Computed values

Calculations on reconstructed clean C54-TiSi2(001) after adsorption of 0.6 I per nm² (simulation cell with a 1.57 nm² cross-section parallel to the surface) with r2SCAN+rVV10 (remark: from a provisional projection) yield a pre-modification mean ICOHP of intact back-bonds to Si and Ti at surface Ti sites that receive 1 added I of -1.87 eV and an average ICOHP of intact back bonds to Si and Ti after modification, for surface Ti bonded to 1 added I of -1.72 eV.